Computed values

* Ca2CuZn2P3 (P63/mmc, No. 194): r2SCAN meta-GGA density 4.07 g/cm³, energy above competing phases -1 meV/atom, cohesive energy 3.55 eV/atom